First-principles data

compound & space group & case & theory & remark & activation energy for migration in three dimensions [eV] & energy of the highest solute–vacancy exchange transition state above the lowest-energy solute–vacancy pair [eV] \\
\hline
RhAl & Pm-3m & Re diffusing by the vacancy mechanism, replacing rhodium, with a rhodium-site vacancy as its partner & PBEsol on r2SCAN geometries & not checked against measurements; activation energies built on it missed their lab check & 4.44 & 4.44 \\